Simulation summary

CuNi in Pm-3m by hybrid DFT (HSE06) => magnetic moment 0.30 μB/atom